| Compound | Space group | Case | observed | Theory | Result |
|---|---|---|---|---|---|
| D023 HfAl3 | - | - | - | rVV10 | atomic volume 17.2 Å^3/atom |
| CdCl2-type CoCl2 | R-3m | - | - | DFT-PBEsol | total (electronic + ionic) dielectric constant 12.6 |
| GaP | - | - | electronic permittivity = 9.04 (zincblende) | DFT-HSE06 | high-frequency dielectric constant ε_∞ 8.92 |
| o-Ni4B3 | - | - | - | DFT-r2SCAN | cohesive energy (E_c) 5.59 eV per atom |
| AgTe | Pnma | on the r2SCAN+rVV10 structure | band gap = 0.73 eV (orthorhombic) | G0W0@PBE | computed smallest direct gap 0.67 eV |
| KNO3 phase II | - | - | - | r²SCANh | computed bandgap energy 4.61 eV |
| yttrium gallium garnet (Y3Ga5O12) | - | - | a = 12.3 Å (garnet) | revPBE+D3 | lattice constant a 12.340 Å |
| LiV3O8 | P21/m | - | - | optB86b-vdW | lattice constant a 6.661 Å; unit cell dimension b 3.558 Å; lattice parameter c 11.750 Å; lattice angle β 104.49 ° |